Simulation summary

At the MS2 level, ordered Si₀.₅Ge₀.₅ in P6₃/mmc, #194 (remark: doubtful: it includes the strain energy of another functional's geometry) shows a relative energy vs. the Cm polymorph of 433.4 meV atom⁻¹.
According to r2SCAN+D4, MgZnO2 in R-3m (remark: doubtful: it includes the strain energy of another functional's geometry) has a relative energy vs. the Cm polymorph of -18.07 meV atom⁻¹.